Computed values

Crystal	Symmetry	Case	Theory	Remark	Result	observed
Al₂Te₃	#164	-	PBEsol+D3(BJ)	-	density of states within about 0.2 eV of the Fermi energy 0.346 states/eV per atom	-
hexagonal FeTe	-	-	PW91	-	density of states within about 0.2 eV of the Fermi energy 1.018 states/eV per atom; ⟨vF⟩ 2.920 10⁵ m/s; spin polarization near the Fermi level -35.97 %; largest local spin magnetic moment μ_spin 2.231 μ_B	FeTe (P4/nmm): ordered moment 2 μB (for Fe, approximate, slightly off-stoichiometric)
PtGe	#62	lattice parameters set to NiGe values	TPSS	-	density of states within about 0.2 eV of the Fermi energy 0.200 states/eV per atom	-
BaSnO2S	P4/mmm	at 6 GPa	GGA-PBEsol	doubtful	density of states within about 0.2 eV of the Fermi energy 0.069 states/eV per atom	-
IrRhCo2	R-3m	+1.5% shear strain between [0001] and [1-100]	GGA-PBE	-	density of states within about 0.2 eV of the Fermi energy 1.439 states/eV per atom; ⟨vF⟩ 3.510 10⁵ m/s; spin polarization near the Fermi level -13.57 %; largest local spin magnetic moment μ_spin 1.571 μ_B	-
BiInAuCo	#31	under +1.5% shear between [001] and [010]	r²SCAN	-	density of states within about 0.2 eV of the Fermi energy 0.550 states/eV per atom; strain-induced change in total energy 0.479 meV per atom; stress in shear 0.508 GPa	-
TiMoN2	R-3m	-	GGA-PBE	-	density of states within about 0.2 eV of the Fermi energy 0.540 states/eV per atom; ⟨vF⟩ 5.381 10⁵ m/s	-
Mo2ReS6	P3m1	at 1.5 GPa	PBE+D3(BJ)	-	density of states within about 0.2 eV of the Fermi energy 0.425 states/eV per atom; spin polarization near the Fermi level 11.10 %	-
RuBr₃	#193	(0001)-plane biaxial strain: +2.4%, cell clamped out of plane	optB88-vdW	-	density of states within about 0.2 eV of the Fermi energy 0.758 states/eV per atom	-
TaW₅	#65	-	PW91	-	density of states within about 0.2 eV of the Fermi energy 0.422 states/eV per atom	-
SnPb	#123	-	PW91	-	density of states within about 0.2 eV of the Fermi energy 0.608 states/eV per atom; ⟨vF⟩ 11.81 10⁵ m/s	-
PdNi	P-6m2	-	DFT-LDA	-	density of states within about 0.2 eV of the Fermi energy 1.880 states/eV per atom; ⟨vF⟩ 2.098 10⁵ m/s; spin polarization near the Fermi level -81.18 %; largest local spin magnetic moment μ_spin 0.820 μ_B	-
Pb₂KSbF₂	#187	at 2 GPa	GGA-PBEsol	-	density of states within about 0.2 eV of the Fermi energy 0.124 states/eV per atom	-
B2 HgLa	-	-	revPBE	-	density of states within about 0.2 eV of the Fermi energy 1.356 states/eV per atom; ⟨vF⟩ 3.398 10⁵ m/s	-
ZrZnH₆	#166	-	GGA-PBE	-	density of states within about 0.2 eV of the Fermi energy 0.058 states/eV per atom	-
MoWGeSi₃	#8	+4.5% strain applied along the [100] axis	GGA-PBEsol	-	density of states within about 0.2 eV of the Fermi energy 0.185 states/eV per atom; strain-induced change in total energy 34.87 meV per atom; stress along the uniaxial loading direction (positive for tension) 17.04 GPa	-
2H-NbSe₂	-	ε_biax = -1% in the (0001) plane	GFN1-xTB (tight binding)	doubtful: it relaxed to a cell whose proportions differ from the given one's by over 8%	density of states within about 0.2 eV of the Fermi energy 1.409 states/eV per atom; strain-induced change in total energy 0.885 meV per atom; average in-plane normal stress (+ tensile, − compressive) -1.148 GPa	-
AgCu2Sn	R3m	-	LAK	-	density of states within about 0.2 eV of the Fermi energy 0.209 states/eV per atom	-
TiTaSiGe	Pmmm	-	LAK	-	density of states within about 0.2 eV of the Fermi energy 0.420 states/eV per atom	-
1T-PtSe2	P-3m1	+2% uniaxial strain along [0001]	DFT-LDA	-	density of states within about 0.2 eV of the Fermi energy 0.252 states/eV per atom; ⟨vF⟩ 4.726 10⁵ m/s; strain-induced change in total energy 0.956 meV per atom; stress along the uniaxial loading direction (positive for tension) 0.976 GPa	-
Sn₂CuAg₅	#25	-	PBEsol+D3	-	density of states within about 0.2 eV of the Fermi energy 0.280 states/eV per atom	-
LiBiPb2O6	P4/mmm	-	WC	doubtful	density of states within about 0.2 eV of the Fermi energy 0.106 states/eV per atom	-
Ru₂HfN₃	#164	-	r²SCAN	-	density of states within about 0.2 eV of the Fermi energy 0.612 states/eV per atom	-
rock salt TiN	-	-	GGA-PBEsol	-	density of states within about 0.2 eV of the Fermi energy 0.420 states/eV per atom; ⟨vF⟩ 7.108 10⁵ m/s	-